HSE06 predicts that URe3O12 (Im-3m) (remark: doubtful: it includes the strain energy of another functional's geometry) has a UO3–ReO3 mixing energy (Pm-3m endmembers as reference) of 146.8 meV atom⁻¹.